Calculated properties

With r²SCAN, we obtain for Sc5Al2Sb in I4/mcm a density of states at the Fermi level with spin-orbit coupling of 0.72 per eV per atom.
With r²SCAN, we obtain for Zn2AuCo in P4/mmm a density of states at the Fermi level with spin-orbit coupling of 0.30 per eV per atom.
With r2SCAN+rVV10, we obtain for ThCeNa2Te4 in P2/m a density of states at the Fermi level with spin-orbit coupling of 0.61 per eV per atom.
With r²SCAN, we obtain for TaScC2 in R-3m a density of states at the Fermi level with spin-orbit coupling of 0.13 per eV per atom and a binding energy per atom relative to free atoms (SOC included) of 7.51 eV atom⁻¹.
With r²SCAN, we obtain for Pt2Ni in Pm a density of states at the Fermi level with spin-orbit coupling of 1.03 per eV per atom and a binding energy per atom relative to free atoms (SOC included) of 5.02 eV atom⁻¹.
With r²SCAN, we obtain for PtTiSr in P4/nmm a density of states at the Fermi level with spin-orbit coupling of 0.96 per eV per atom.
Calculations on Np2MnCuO8 in Cmmm with r²SCAN yield a density of states at the Fermi level with spin-orbit coupling of 0.21 per eV per atom.
With r²SCAN, we obtain for CuThAsO in P4/nmm a density of states at the Fermi level with spin-orbit coupling of 0.02 per eV per atom.
With r2SCAN+rVV10, we obtain for Bi3Pd4CaBa2 in P-4m2 a density of states at the Fermi level with spin-orbit coupling of 0.51 per eV per atom.
With r²SCAN, we obtain for Zr5Al2Sn in I4/mcm a density of states at the Fermi level with spin-orbit coupling of 0.73 per eV per atom.
Calculations on PtFe2 in Fd-3m with r²SCAN yield a density of states at the Fermi level with spin-orbit coupling of 0.45 per eV per atom and a binding energy per atom relative to free atoms (SOC included) of 4.94 eV atom⁻¹.
Calculations on La2YPt3Ge4 in P-4m2 with r²SCAN yield a density of states at the Fermi level with spin-orbit coupling of 0.37 per eV per atom.
Calculations on Pt9Cu2In in P4/mmm with r²SCAN yield a density of states at the Fermi level with spin-orbit coupling of 0.83 per eV per atom.
Calculations on Ba2PtSb2 in C2/m with r2SCAN+rVV10 yield a density of states at the Fermi level with spin-orbit coupling of 0.37 per eV per atom.
Calculations on AmCeSe3 in Cmcm with r2SCAN+rVV10 yield a density of states at the Fermi level with spin-orbit coupling of 1.90 per eV per atom.
Calculations on MnH2Te2 in C2/m with r2SCAN+rVV10 yield a density of states at the Fermi level with spin-orbit coupling of 0.23 per eV per atom.
With r²SCAN, we obtain for SnPt2Pu2 in P4/mbm a density of states at the Fermi level with spin-orbit coupling of 1.42 per eV per atom.
Calculations on Mg5Ag4Bi in P4/mmm with r²SCAN yield a density of states at the Fermi level with spin-orbit coupling of 0.28 per eV per atom.
Calculations on Ga2ZrHf in I41md with r²SCAN yield a density of states at the Fermi level with spin-orbit coupling of 0.43 per eV per atom.
With r2SCAN+rVV10, we obtain for Y3Te2S in I4/mmm a density of states at the Fermi level with spin-orbit coupling of 0.39 per eV per atom.
Calculations on Nb2Zr4C3Sb3 in C2/c with r²SCAN yield a density of states at the Fermi level with spin-orbit coupling of 0.48 per eV per atom.
Calculations on Sr2Pt4BiAs3 in P-4m2 with r²SCAN yield a density of states at the Fermi level with spin-orbit coupling of 0.46 per eV per atom.
Calculations on NiHfSb in F-43m with r²SCAN yield a density of states at the Fermi level with spin-orbit coupling of 0.50 per eV per atom.
With r²SCAN, we obtain for PtCaGeSi in Cmcm a density of states at the Fermi level with spin-orbit coupling of 0.36 per eV per atom.